Calculations on the reaction O-H* + Mo(NtBu)2(NMe2)2 → O-Mo(NtBu)2(NMe2)* + HNMe2 (first ligand exchange) on hydroxylated α-cristobalite SiO$_{2}$(101) with 4.9 single silanols per nm² (1.63 nm² cell) with r2SCAN+rVV10 (remark: this method missed its lab check on barriers; no saddle was found; the barrier from the intact adsorbed state is unknown) yield an E$_{a}$ (relative to the path's starting point) of 0.00 eV and an E$_{a}$,overall incl. desorption (largest energy increase from any state to a later one) of 0.57 eV.
Calculations on the reaction Si-H* + SiCl4 → Si-SiCl3* + HCl (ligand exchange on a hydrogen-ended surface) on H-saturated Si(100)-(2×1) dimer surface, one H per dimer atom (1.18 nm² cell) with ωB97M-V//r2SCAN+rVV10 with a CCSD(T) cluster correction (remark: not checked against measurements) yield an energy barrier measured from the adsorbed state of 2.24 eV, a ΔE$_{TS}$ with reactants at infinite separation as reference of 1.86 eV, a ΔE‡_rev (adsorbed products) of 1.66 eV and an E$_{a}$,overall incl. desorption (largest energy increase from any state to a later one) of 2.24 eV.